DFT results

crystal  system  method  frequency of the lowest optical mode at the Γ point [cm-1]
solid Mo(dmamp)2(NtBu)2  molecular solid, space group: P-1, formula units per primitive cell: 2, packing: hypothetical, from the W analog  rev-vdW-DF2  29